First-principles data

RuCoNa2O4 (C2/m), +1.6% (100) biaxial strain / PBE / density of states within about 0.2 eV of the Fermi level: 0.634 states/eV per atom / spin polarisation near the Fermi level: -75.15 % / largest spin moment on one atom: 2.566 μB / energy relative to the unstrained cell: 3.979 meV/atom / mean in-plane stress, positive in tension: 3.327 GPa
trigonal tellurium / revPBE+D3(BJ) / lowest optical phonon at the zone centre (negative if imaginary): 78.97 cm⁻¹
rocksalt iron mononitride / MACE-MPA-0 (machine-learned potential) (remark: not the ground state) / formation energy: 0.21 eV per atom
TaSe2 (tantalum(IV) selenide), 2D slab, -1.2% in-plane biaxial strain / r2SCAN / work function: 5.51 eV
HfZr3O8 (P-4m2), +2% biaxial strain parallel to (001), zero out-of-plane strain / PBE (remark: doubtful) / hole mass (harmonic mean over directions): 1.411 m_e
CsAgH4SO5 (Cm) / PBE / mean distance from the Ag site to its 4 nearest neighbours: 2.364 Å
Mn2Ta (P63/mmc) / LAK / density of states within about 0.4 eV of the Fermi level: 0.728 states/eV per atom / spin polarisation near the Fermi level: 35.60 %
VNbTaN3 (P-6), -4.5% (0001) biaxial strain / PBE / energy relative to the unstrained cell: 91.95 meV/atom / mean in-plane stress, positive in tension: -31.33 GPa
GaScN2 (Imma) / PBEsol / energy relative to the R-3m order: 27.21 meV/atom
HfTiCN (P4/mmm), -1% (001) biaxial strain / PBEsol (remark: without LO-TO splitting) / highest zone-center phonon: 636 cm⁻¹
GaInAsSb (Pmm2), at a pressure of 6 GPa / PBE / lattice constant a: 4.207 Å / lattice constant b: 4.248 Å / lattice constant c: 6.016 Å / density: 5.887 g/cm³ / mean distance to the nearest neighbour: 2.535 Å / shortest distance from Ga to its first shell of neighbours: 2.479 Å
MnVP2 (P-3m1) / PBEsol / magnetic moment: 0.41 μB per atom